Simulation summary

Within PET-OMAD-S (machine-learned potential), a (101) slab of NbRu3Ge2 [P4/mmm] (d_slab = 11.4 Å) is found to have a surface formation energy of 2.1 J m⁻².
Within SG4, a (11-20) slab of Y2SSeH2 [P-3m1] (d_slab = 9.4 Å) (remark: doubtful: it includes the strain energy of another functional's geometry) is found to have a surface formation energy of 1.2 J m⁻².